Calculated properties

Q: What does PET-OMat-S (machine-learned potential) give for CuNiSi in No. 216?
A: The Hill-averaged shear modulus G$_H$ is 12.94 GPa, the Young's modulus E in the Hill approximation is 37.71 GPa, the c$_{11}$ is 160.0 GPa, the c$_{12}$ is 139.8 GPa, the c$_{44}$ is 15.27 GPa and the Poisson's ratio (Voigt–Reuss–Hill average) is 0.457.

Q: What does PET-MAD-S 1.6+D3(BJ) (machine-learned potential) give for ZnCd$_3$Te$_3$S in No. 160?
A: The Hill-averaged shear modulus G$_H$ is 14.56 GPa, the Young's modulus E in the Hill approximation is 39.54 GPa, the max. Γ phonon freq. (computed cell) is 260.8 cm-1, the mixing energy relative to Cd$_3$ZnTe$_4$ and Cd$_3$ZnS$_4$ in the P$\bar{4}$3m structure is 29.52 meV/atom, the Poisson's ratio (Voigt–Reuss–Hill average) is 0.358 and the polycrystalline longitudinal elastic wave velocity v$_l$ is 3.422 km/s.

Q: What does MACE-MPA-0 (machine-learned potential) give for CoCu3 in Cmcm?
A: The Hill-averaged shear modulus G$_H$ is 54.22 GPa, the Young's modulus E in the Hill approximation is 143.7 GPa, the Poisson's ratio (Voigt–Reuss–Hill average) is 0.325, the polycrystalline longitudinal elastic wave velocity v$_l$ is 4.876 km/s, the transverse elastic wave velocity in the polycrystal is 2.481 km/s and the θ$_D$^el is 364.0 K.

Q: What does GFN1-xTB (tight binding) give for Co2NiRuSi8 in I4/mmm?
A: The Hill-averaged shear modulus G$_H$ is 23.72 GPa, the Young's modulus E in the Hill approximation is 67.20 GPa and the max. Γ phonon freq. (computed cell) is 404.5 cm-1.

Q: What does PET-OMat-S (machine-learned potential) give for NiTiGe$_2$ in No. 31?
A: The Hill-averaged shear modulus G$_H$ is 31.99 GPa and the Young's modulus E in the Hill approximation is 87.60 GPa.

Q: What does EAM (force field) give for NiAlCu$_{12}$Ti$_2$ in No. 42?
A: The Hill-averaged shear modulus G$_H$ is 25.02 GPa, the Young's modulus E in the Hill approximation is 67.56 GPa, the max. Γ phonon freq. (computed cell) is 290.7 cm-1, the mixing energy relative to TiCu$_6$Al and TiCu$_6$Ni in the Pmm2 structure is -1.121 meV/atom, the Poisson's ratio (Voigt–Reuss–Hill average) is 0.350 and the polycrystalline longitudinal elastic wave velocity v$_l$ is 3.791 km/s.

Q: What does PET-OMat-S (machine-learned potential) give for Co2Ag2SiGe3 in Pm?
A: The Hill-averaged shear modulus G$_H$ is 33.64 GPa, the Young's modulus E in the Hill approximation is 90.48 GPa and the max. Γ phonon freq. (computed cell) is 333.1 cm-1.

Task: estimate the PBEsol+D3(BJ) result for Ga$_2$SeS in No. 187.
Answer: Hill-averaged shear modulus G$_H$ 26.16 GPa, Young's modulus E in the Hill approximation 64.53 GPa, c$_{11}$ 105.1 GPa, c$_{12}$ 29.92 GPa, c$_{13}$ 16.96 GPa and c$_{33}$ 51.33 GPa